Calculated properties

Compound  Space group  Case  Theory  Remark  Result
zinc-blende SiGe  -  (P_Ge–O_i) defect complex, an ordered alloy, charge 0, spin 1/2, about Cs symmetry, nucleus: Si with 4 Ge at 2.40 to 2.41 Å, 5.99 Å from the atom with the most spin, mean of 2 alike  DD-PBE0 on HSE06 geometries  this charge is never the stable one; probably depends on the cell's size; sensitive to the k-mesh  spin density integrated over the atom's Voronoi cell 0.014 electrons
amorphous In-Ga-Zn oxide (In:Ga:Zn = 2:1:3)  -  O atom (bonded to 1 In, 1 Ga and 1 Zn; 3.51 Å from the defect) at interstitial H (charge -1; as a hydroxyl; nearest metals Zn at 2.5 Å, In at 2.7 Å, Zn at 2.7 Å, Zn at 2.8 Å and In at 3.1 Å)  HSE06 on r2SCAN geometries  such values missed their lab check; a learned potential made the glass; metals trap two of the electrons, and in HSE06 such forms are almost never as stable as charge +1; includes a lasting rearrangement of the glass  ¹⁷O NMR quadrupolar coupling parameter C_Q 5.24 MHz
solid Fe(C14H8F6) (C14H8F6 has SMILES FC1(F)C(F)(F)C(F)([c-]2cccc2)C1(F)[c-]1cccc1)  -  molecular crystal in the P21/c structure, primitive cell of 4 formula units  rev-vdW-DF2  -  ρ 2.037 g/cc; unit cell dimension along the unique axis 15.553 Å; frequency of the lowest optical mode at the Γ point 24 cm⁻¹
cubic diamond (C)  -  (Mg_C–O_C) defect complex, charge +1, spin 3/2, about Cs symmetry, nucleus: Mg with 1 O at 1.72 Å and 10 C at 1.87 to 2.58 Å, part of the defect, 2.35 Å from the atom with the most spin  PBEsol on HSE06 geometries  the ground state is unsure; the isotropic part lacks core polarization  ²⁵Mg Fermi contact term a_iso 1.86 MHz; axial component b of the ²⁵Mg hyperfine tensor (A∥ = A_iso + 2b) 1.40 MHz
vitreous In2O3  -  one H2O molecule, static, min.-energy site, 1 cell, d(center–nearest atom) = 2.22 Å in pristine glass, min. contact d(H···O) = 1.37 Å  r2SCAN+rVV10  a learned potential made the glass; for the intact gas, which may also react with the glass  highest harmonic eigenfrequency of the guest with the glass immobilised 2740 cm⁻¹; ω_harm of the guest (2nd highest mode, fixed host) 1790 cm⁻¹; guest harm. vib. freq. (3rd highest, glass fixed) 1620 cm⁻¹; 4th highest harmonic frequency of the guest (host atoms fixed) 1190 cm⁻¹; 5th highest harmonic frequency of the guest (host atoms fixed) 1060 cm⁻¹; 6th highest harmonic frequency of the guest (host atoms fixed) 930 cm⁻¹
MgZnO2  Pmc21  Ni on Zn's site, an ordered alloy  DD-RSH-CAM  this charge state isn't settled  closest nickel–oxygen distance, charge state +4 1.81 Å; off-center distance of the Ni dopant, charge state +4 0.20 Å; closest nickel–oxygen distance, charge state +2 1.85 Å; off-center distance of the Ni dopant, charge state +2 0.02 Å; closest nickel–oxygen distance, charge state +1 1.85 Å; off-center distance of the Ni dopant, charge state +1 0.00 Å
Hf1 O4 Zr1  #65  Zn_i defect  HSE06  a lower state may be missing; a less sure level; a charge may not be stable; the host's gap may be too narrow; this method missed its lab check  transition level ε(+/2+) measured down from the CBM 0.27 eV; transition level ε(0/+) measured down from the CBM 0.23 eV
HfSiO4  I41/amd  Zn on Hf's site, net spin 0 μB at charge 0 and 1 μB at charge -1, in a metastable form at charge -1  DD-r2SCAN  a lower electronic state was found; one charge is never the lowest (negative U); such values missed their lab check  lattice relaxation energy in charge state 0, starting from the relaxed structure of charge state -1 2.76 eV; lattice relaxation energy in charge state -1, starting from the relaxed structure of charge state 0 5.15 eV
β-Si3N4(0001) with 6.0 F and 6.0 NH per nm²  -  etch step (*N)2SiF2 + HF(g) + HF(g) → (*N)SiF3 + *NH + HF(g) (HF breaking the Si-N back bond, with a second HF as the proton's relay; once the site has reacted with 1 HF; the site also has a dative bond to *NH2), 1.50 nm² cell  RPBE//r2SCAN+rVV10  r2SCAN+rVV10 missed its lab check on barriers; a higher saddle may lie on the way; a lower path may exist; other bonds change too  reverse barrier height measured from the adsorbed product state 3.39 eV
hydroxylated (101) face of α-cristobalite SiO2 with 4.9 OH nm⁻² present as single silanols  -  band of the bend of OH bonded to Al and Si (the higher in wavenumber of 2 such; one mode per cell) at the reacting site after the step O-SiMe3* + AlMe3 → O-AlMe2* + SiMe4 (earlier: SiMe3(NMe2) binds at O-H and loses NMe2 as HNMe2), simulation cell of 1.6 nm²  rev-vdW-DF2  not checked against measurements; the product may have lower forms  per-cell infrared absorption intensity for light polarized normal to the surface 100 km/mol
cubic W  #223  vacancy-assisted Rh migration, occupying the W lattice site, associated with a missing W atom  r2SCAN  -  net atomic charge of Rh from Bader analysis, lowest-energy state -1.10 e; Rh magnetic moment in the lowest-energy configuration 0 Bohr magnetons; defect-induced volume change upon relaxation, lowest-energy state -9.2 Å3; minimum Rh-W distance in the ground state 2.77 Å
amorphous InGaZnO_x (In/Ga/Zn molar ratio 4/1/1)  -  O atom (neighbours In at 2.10 Å (which has 4 O), Zn at 2.13 Å (5 O), In at 2.27 Å (6 O), In at 2.29 Å (4 O); 3.31 Å from the defect) at an O vacancy with one H 3.5 Å away (charge 0; as H on metal; the missing O was bonded to 2 In, 1 Ga and 1 Zn; the metals nearest to the vacant site are Zn at 1.9 Å, In at 1.9 Å, Zn at 2.7 Å, In at 2.7 Å and In at 3.5 Å)  HSE06 on r2SCAN geometries  not checked against measurements; a learned potential made the glass; it may ionize in a larger cell; this form is never the stable one in HSE06  ¹⁷O a_iso -69.1 MHz; oxygen-17 principal hyperfine parameter A of smallest magnitude -59.0 MHz; intermediate-magnitude principal value of the ¹⁷O hyperfine tensor -59.2 MHz; largest-magnitude principal component of the oxygen-17 hyperfine interaction -89.2 MHz